Calculated properties

r²SCAN on HSE06 geometries predicts that the iridium interstitial in 4H-silicon carbide (4H polytype, charge +2, spin 1/2, about Cs symmetry, nucleus: C with 4 Si at 1.86 to 2.04 Å and 1 Ir at 2.22 Å, 2.22 Å from the atom with the most spin) (remark: this charge is never the stable one; sensitive to the k-mesh) has a ∫(ρ↑ − ρ↓) dV over the atom's Voronoi cell of 0.062 electrons.

PBEsol on HSE06 geometries gives a substitutional calcium impurity at the gallium site complexed with the fluorine interstitial in gallium nitride (GaN) (charge -1, spin 1/2, about C1 symmetry, nucleus: Ca with 1 F at 2.19 Å and 4 N at 2.22 to 2.40 Å, part of the defect, 2.4 Å from the atom with the most spin) a ∫(ρ↑ − ρ↓) dV over the atom's Voronoi cell of 0.029 electrons.

HSE predicts that a substitutional nitrogen impurity at the oxygen site complexed with a substitutional tungsten impurity at the hafnium site in ordered Hf0.5Zr0.5O2 (No. 7) (polar orthorhombic phase, Hf and Zr in alternate (001) planes, charge 0, spin 1/2, on the O site with 2 Hf and 1 Zr at a mean 2.11 Å, about C1 symmetry, nucleus: W with 1 N at 1.77 Å and 5 O at 1.99 to 2.30 Å, part of the defect and with the most spin) has a ∫(ρ↑ − ρ↓) dV over the atom's Voronoi cell of 0.803 electrons, a s-orbital spin population in the atom's PAW sphere of 0.048 electrons, a site-projected net spin of p character (PAW sphere) of 0.002 electrons and an integrated d spin density inside the atomic PAW sphere of 0.776 electrons.

PBEsol on HSE06 geometries gives N on O's site next to a vacancy of O in hexagonal La2O3 (P-3m1) (charge 0, spin 1/2, on the O site with 6 La at a mean 2.73 Å and the O site with 4 La at a mean 2.39 Å, about Cs symmetry, nucleus: La with 7 O at 2.35 to 2.75 Å, 3.82 Å from the atom with the most spin, mean of 2 alike) a ∫(ρ↑ − ρ↓) dV over the atom's Voronoi cell of 0.001 electrons.

r²SCAN on HSE06 geometries gives a substitutional lanthanum impurity at the aluminum site complexed with a substitutional zirconium impurity at the aluminum site in alpha-alumina (charge 0, spin 1/2, about C3 symmetry, nucleus: Zr with 6 O at 2.08 to 2.13 Å, part of the defect and with the most spin) a ∫(ρ↑ − ρ↓) dV over the atom's Voronoi cell of 0.589 electrons.

r²SCAN on HSE06 geometries gives an oxygen substitutional complexed with a tin substitutional in carbon (C) (No. 227) (charge +1, spin 1/2, about Cs symmetry, nucleus: C with 4 C at 1.53 to 1.55 Å, 2.35 Å from the atom with the most spin) a ∫(ρ↑ − ρ↓) dV over the atom's Voronoi cell of 0.024 electrons.

HSE predicts that a substitutional aluminum impurity at the tin site complexed with a substitutional fluorine impurity at the oxygen site in cassiterite (tin dioxide) (charge +1, spin 1/2, about Cs symmetry, nucleus: Sn with 6 O at 2.06 to 2.07 Å, 4.62 Å from the atom with the most spin) has a ∫(ρ↑ − ρ↓) dV over the atom's Voronoi cell of 0.000 electrons.

r²SCAN on HSE06 geometries predicts that a substitutional silicon impurity at the yttrium site complexed with a substitutional silicon impurity at the yttrium site in cubic yttrium oxide (No. 206) (charge +1, spin 1/2, on the Y site with 6 O at a mean 2.28 Å and the Y site with 6 O at a mean 2.28 Å, about C1 symmetry, nucleus: Y with 6 O at 2.17 to 2.56 Å, with the most spin) (remark: this charge is never the stable one) has a ∫(ρ↑ − ρ↓) dV over the atom's Voronoi cell of 0.280 electrons.

PBEsol on HSE06 geometries predicts that a substitutional carbon impurity at the silicon site complexed with a substitutional hafnium impurity at the silicon site in beta-silicon nitride (charge +1, spin 1/2, about C1 symmetry, nucleus: Si with 4 N at 1.70 to 1.77 Å, 3.28 Å from the atom with the most spin) has a ∫(ρ↑ − ρ↓) dV over the atom's Voronoi cell of 0.003 electrons.

HSE gives a substitutional strontium impurity at the hafnium site complexed with the hydrogen interstitial in hafnium oxide (HfO2) (No. 29) (charge 0, spin 1/2, about C1 symmetry, nucleus: Hf with 7 O at 2.01 to 2.26 Å, 2.08 Å from the atom with the most spin) (remark: this charge is never the stable one; the electron may be partly the host's own) a ∫(ρ↑ − ρ↓) dV over the atom's Voronoi cell of -0.013 electrons, a s-orbital spin population in the atom's PAW sphere of -0.001 electrons, a site-projected net spin of p character (PAW sphere) of -0.001 electrons and an integrated d spin density inside the atomic PAW sphere of -0.013 electrons.

HSE gives Y on Al's site next to Zn on Al's site in wurtzite AlN (P63mc) (charge +1, spin 1, about C1 symmetry, nucleus: Y with 5 N at 2.14 to 2.86 Å, part of the defect, 2.18 Å from the atom with the most spin) a ∫(ρ↑ − ρ↓) dV over the atom's Voronoi cell of 0.043 electrons, a s-orbital spin population in the atom's PAW sphere of 0.003 electrons, a site-projected net spin of p character (PAW sphere) of 0.053 electrons, an integrated d spin density inside the atomic PAW sphere of 0.055 electrons and a f-electron spin density integrated over the atomic PAW sphere of 0.007 electrons.

r²SCAN on HSE06 geometries predicts that Ag on Zn's site next to Al on Zn's site in wurtzite ZnO (P63mc) (charge +1, spin 1/2, about C1 symmetry, nucleus: Ag with 4 O at 2.10 to 2.40 Å, part of the defect and with the most spin) has a ∫(ρ↑ − ρ↓) dV over the atom's Voronoi cell of 0.347 electrons.

r²SCAN on HSE06 geometries predicts that a substitutional hafnium impurity at the silicon site complexed with a substitutional hafnium impurity at the silicon site in alpha-quartz silica (charge +1, spin 1/2, about C1 symmetry, nucleus: Hf with 6 O at 1.90 to 2.84 Å, part of the defect, 2.14 Å from the atom with the most spin) has a ∫(ρ↑ − ρ↓) dV over the atom's Voronoi cell of -0.020 electrons.

DD-PBE0 on HSE06 geometries predicts that the chromium interstitial in germanium (Ge) (at the measured lattice, charge +1, spin 5/2, about Td symmetry, nucleus: Ge with 4 Ge at 2.45 Å, 6.19 Å from the atom with the most spin, mean of 12 alike) has a ∫(ρ↑ − ρ↓) dV over the atom's Voronoi cell of 0.004 electrons.

DD-PBE0 on HSE06 geometries gives a substitutional scandium impurity at the zirconium site complexed with the hydrogen interstitial in monoclinic zirconia (charge -1, spin 1/2, about C1 symmetry, nucleus: Zr with 7 O at 2.09 to 2.26 Å, 3.35 Å from the atom with the most spin) (remark: this charge is never the stable one) a ∫(ρ↑ − ρ↓) dV over the atom's Voronoi cell of 0.135 electrons.

HSE predicts that Hg on Si's site in zinc-blende SiGe (F-43m) (an ordered alloy, charge +1, spin 3/2, about Td symmetry, nucleus: Ge with 3 Si at 2.38 Å and 1 Hg at 2.59 Å, 2.59 Å from the atom with the most spin, mean of 4 alike) (remark: the ground state is unsure; probably depends on the cell's size; sensitive to the k-mesh) has a ∫(ρ↑ − ρ↓) dV over the atom's Voronoi cell of 0.250 electrons, a s-orbital spin population in the atom's PAW sphere of 0.007 electrons, a site-projected net spin of p character (PAW sphere) of 0.138 electrons and an integrated d spin density inside the atomic PAW sphere of 0.005 electrons.

HSE gives a substitutional boron impurity at the gallium site complexed with antisite gallium on the arsenic sublattice in gallium arsenide (GaAs) (charge -1, spin 1/2, about Cs symmetry, nucleus: As with 4 Ga at 2.45 to 2.46 Å, 4.1 Å from the atom with the most spin, mean of 2 alike) a ∫(ρ↑ − ρ↓) dV over the atom's Voronoi cell of 0.019 electrons, a s-orbital spin population in the atom's PAW sphere of 0.001 electrons, a site-projected net spin of p character (PAW sphere) of 0.009 electrons and an integrated d spin density inside the atomic PAW sphere of 0.001 electrons.

HSE predicts that a substitutional yttrium impurity at the zirconium site complexed with a substitutional yttrium impurity at the zirconium site in zircon-type ZrSiO4 (charge -1, spin 1/2, about Cs symmetry, nucleus: Y with 8 O at 2.22 to 2.47 Å, part of the defect, 2.47 Å from the atom with the most spin) has a ∫(ρ↑ − ρ↓) dV over the atom's Voronoi cell of -0.005 electrons, a s-orbital spin population in the atom's PAW sphere of -0.001 electrons, a site-projected net spin of p character (PAW sphere) of -0.003 electrons and an integrated d spin density inside the atomic PAW sphere of -0.006 electrons.

r²SCAN on HSE06 geometries gives a substitutional rhodium impurity at the titanium site in rutile titanium dioxide (No. 136) (charge +2, spin 3/2, about C2 symmetry, nucleus: Rh with 6 O at 1.82 to 1.97 Å, part of the defect and with the most spin) (remark: the ground state is unsure) a ∫(ρ↑ − ρ↓) dV over the atom's Voronoi cell of 1.281 electrons.

r²SCAN on HSE06 geometries gives a substitutional copper impurity at the gallium site in gallium phosphide (GaP) (charge 0, spin 1, about C3v symmetry, nucleus: P with 1 Cu at 2.27 Å and 3 Ga at 2.34 Å, 2.27 Å from the atom with the most spin) (remark: sensitive to the k-mesh) a ∫(ρ↑ − ρ↓) dV over the atom's Voronoi cell of 0.042 electrons.

PBEsol on HSE06 geometries gives a substitutional nitrogen impurity at the phosphorus site complexed with a missing phosphorus atom in indium phosphide (InP) (charge 0, spin 1/2, about C1 symmetry, nucleus: P with 4 In at 2.54 to 2.63 Å, 6.3 Å from the atom with the most spin) (remark: this charge is never the stable one) a ∫(ρ↑ − ρ↓) dV over the atom's Voronoi cell of 0.011 electrons.

HSE predicts that a substitutional cobalt impurity at the hafnium site in hafnium silicate (HfSiO4) (No. 141) (charge +1, spin 3, about C1 symmetry, nucleus: Si with 4 O at 1.59 to 1.67 Å, 3.34 Å from the atom with the most spin) (remark: a lower, rearranged state exists; the ground state is unsure) has a ∫(ρ↑ − ρ↓) dV over the atom's Voronoi cell of -0.011 electrons, a s-orbital spin population in the atom's PAW sphere of -0.004 electrons, a site-projected net spin of p character (PAW sphere) of -0.009 electrons and an integrated d spin density inside the atomic PAW sphere of -0.002 electrons.